[revPBE] Al1 B5 Ga1 In1 N8 in #6, -2.25% biaxial strain in the (001) plane, other dimensions held: hole effective mass (harmonic mean over directions) = 1.013 m_e